DFT results

Ta₄W₅ (C2/m), with the lattice vectors of W₅Mo₄ / r²SCAN+D3(BJ)-ATM / DOS near EF (about ±0.2 eV) 0.506 states/eV per atom
CuPt4Al5 (P4/m) / HSE12s+SOC / DOS near EF (about ±0.2 eV) 0.281 states/eV per atom
VS (P-6m2), on the lattice of NbS / DFT-PBEsol / DOS near EF (about ±0.2 eV) 0.971 states/eV per atom / mean Fermi velocity ⟨vF⟩ 2.893 10⁵ m/s
C₂Ge₅Sn (Cmm2) / DFT (LDA) / DOS near EF (about ±0.2 eV) 0.121 states/eV per atom
SiTi₃ (Pmmn) / DFT-PBEsol / DOS near EF (about ±0.2 eV) 0.751 states/eV per atom
HfAg (Pmma) / DFT (r2SCAN) / DOS near EF (about ±0.2 eV) 0.909 states/eV per atom / mean Fermi velocity ⟨vF⟩ 3.697 10⁵ m/s
LaRu (P6₃/mmc) / MS-PBEl (remark: doubtful) / DOS near EF (about ±0.2 eV) 0.494 states/eV per atom
Hg₂SeTe (Pmmn) / hybrid DFT (HSE06) (remark: doubtful) / DOS near EF (about ±0.2 eV) 0.379 states/eV per atom
Ta2Mo2CN (Pm) / optPBE-vdW / DOS near EF (about ±0.2 eV) 0.436 states/eV per atom / polarization-averaged intraband plasma energy 4.889 eV / orientation-averaged ρλ product 11.44 10⁻¹⁶ Ω m²
B₄FeW (Immm) / PBEsol+SOC / DOS near EF (about ±0.2 eV) 0.556 states/eV per atom / largest local magnetic moment (spin contribution) 2.082 μ_B / maximum absolute m_orb over all atomic sites 0.013 μ_B
As₄MoTaW₂ (Amm2) / DFT (r2SCAN) / DOS near EF (about ±0.2 eV) 0.385 states/eV per atom
CoNi₂Pt₂ (I4mm) / mBEEF / DOS near EF (about ±0.2 eV) 0.988 states/eV per atom / spin polarization ratio near the Fermi energy -66.40 % / largest local magnetic moment (spin contribution) 2.096 μ_B
MoPt₂Zn (P4/mmm), with the lattice vectors of MoRh₂Zn / hybrid DFT (HSE06) / DOS near EF (about ±0.2 eV) 0.491 states/eV per atom / mean Fermi velocity ⟨vF⟩ 4.956 10⁵ m/s
Co₆TaTi (P4/mmm) / HSE12s+SOC / DOS near EF (about ±0.2 eV) 0.200 states/eV per atom
TaNbSi (Fmmm) / DFT (r2SCAN) / DOS near EF (about ±0.2 eV) 0.570 states/eV per atom
AsTiZr (I4/mmm), external pressure of 5 GPa / AM05 / DOS near EF (about ±0.2 eV) 0.527 states/eV per atom
BaSrPdZn (R3m) / r²SCAN+SOC / DOS near EF (about ±0.2 eV) 0.662 states/eV per atom
Hf2Se3Te (P3m1), -2.25% uniaxial strain along [1-100] / DFT (r2SCAN) / DOS near EF (about ±0.2 eV) 0.152 states/eV per atom
NbS₂Se₂Sn (P6̄m2), external pressure of 1 GPa / TPSS / DOS near EF (about ±0.2 eV) 0.572 states/eV per atom
GeNbNi (P6₃mc) / hybrid DFT (HSE06) / DOS near EF (about ±0.2 eV) 0.204 states/eV per atom
HfIrNiPt (Pmmm), with the lattice vectors of TiIrPtNi / rMS-RPBEl / DOS near EF (about ±0.2 eV) 0.526 states/eV per atom / mean Fermi velocity ⟨vF⟩ 3.644 10⁵ m/s / spin polarization ratio near the Fermi energy -25.11 % / largest local magnetic moment (spin contribution) 0.390 μ_B
VRh3 (Pm-3m) / DFT-PBEsol / DOS near EF (about ±0.2 eV) 0.584 states/eV per atom / mean Fermi velocity ⟨vF⟩ 4.916 10⁵ m/s
GeW (P2₁3), uniaxial [111] strain of -4.5% / DFT (r2SCAN) / DOS near EF (about ±0.2 eV) 0.577 states/eV per atom / strain energy per atom 33.57 meV/atom / σ (uniaxial, tension positive) -15.42 GPa
NbCo2Zn (Fm-3m), -1.2% biaxial strain in the (001) plane / DFT (r2SCAN) / DOS near EF (about ±0.2 eV) 0.472 states/eV per atom / mean Fermi velocity ⟨vF⟩ 2.934 10⁵ m/s / spin polarization ratio near the Fermi energy 69.46 % / largest local magnetic moment (spin contribution) 0.776 μ_B / strain energy per atom 2.508 meV/atom / direction-averaged in-plane stress σip (positive for tension) -2.654 GPa